First-principles data

Calculations on Bi substituting for Te in In2Te [P-3m1] (1 in 9) with AM05 (remark: doubtful) yield a DOS within ~0.4 eV of EF of 0.286 states/eV per atom. Calculations on a neutral Cu vacancy in Ba2Sr2Cu [P4/mmm] (30-atom cell) with AM05 yield a DOS within ~0.4 eV of EF of 1.002 states/eV per atom. Calculations on a neutral Te-on-In antisite (6-fold site) in In2Sb2SeTe5 [Cm] (30-atom cell) with LDA yield a DOS within ~0.4 eV of EF of 0.284 states/eV per atom. Calculations on Cd on the Zn site (Cd_Zn) in tetragonal W₂Ir₃Zn [P4/mmm, No. 123] (site fraction 1/4) with HSE06 yield a DOS within ~0.4 eV of EF of 0.353 states/eV per atom. Calculations on O on the B site (O_B) in tetragonal CaPt₃B [P4mm, No. 99] (site fraction 1/8) with r2SCAN yield a DOS within ~0.4 eV of EF of 0.351 states/eV per atom. With r2SCAN, we obtain for orthorhombic La₄PtNi₂Pd [Pmm2, No. 25] a DOS within ~0.4 eV of EF of 0.761 states/eV per atom, a VRH shear modulus G of 16.32 GPa, a Young's modulus (Voigt–Reuss–Hill average) of 45.39 GPa, a formation energy referenced to the Pmm2 phases of La₄PtPd₃ and La₄PtNi₃ of 9.842 meV/atom, a Poisson's ratio νH in the Hill approximation of 0.391 and a longitudinal wave speed cL in a polycrystal of 3.299 km/s. With WC, we obtain for a neutral Cu-on-Pd antisite defect (Cu_Pd) in cubic NbPdCu₄ [F4̄3m, No. 216] (periodic cell with 24 atoms) a DOS within ~0.4 eV of EF of 0.545 states/eV per atom. With HSE06, we obtain for tetragonal Au₉Ag₂Sn [P4/mmm, No. 123] a DOS within ~0.4 eV of EF of 0.276 states/eV per atom. Calculations on a neutral Te-on-Se antisite defect (Te_Se) (site 2 of 3) in triclinic Hf₄S₃Se₃Te₂ [P1, No. 1] (periodic cell with 24 atoms) with vdW-DF-cx yield a DOS within ~0.4 eV of EF of 0.208 states/eV per atom. Calculations on Cu substituting for Ir in Ta4Ir [I4/m] (1 in 5) with OFR2 yield a DOS within ~0.4 eV of EF of 0.724 states/eV per atom. Calculations on Zr substituting for Pt in L12 TiPt3 [Pm-3m] (16.7% Zr) with LDA yield a DOS within ~0.4 eV of EF of 0.704 states/eV per atom. Calculations on the neutral Mg self-interstitial (Mgᵢ) in cubic Mg₇Sc [Fm3̄m, No. 225] (periodic cell with 64 atoms) with LDA yield a DOS within ~0.4 eV of EF of 0.721 states/eV per atom. Calculations on Ca on the Sr site (Ca_Sr) in tetragonal SrZn₂Al₆ [P4/mmm, No. 123] (site fraction 1/4) with PBEsol (remark: doubtful) yield a DOS within ~0.4 eV of EF of 0.410 states/eV per atom. Calculations on Bi on the Hg site (Bi_Hg) in orthorhombic Ag₂HgSnSe₂Te₂ [Fmm2, No. 42] (site fraction 1/4) with r2SCAN+rVV10 yield a DOS within ~0.4 eV of EF of 0.141 states/eV per atom. With TASK, we obtain for rhombohedral YPt₂Al [R3̄m, No. 166] a DOS within ~0.4 eV of EF of 0.422 states/eV per atom. With PBEsol, we obtain for trigonal TaNbCN [P3m1, No. 156] a DOS within ~0.4 eV of EF of 0.492 states/eV per atom.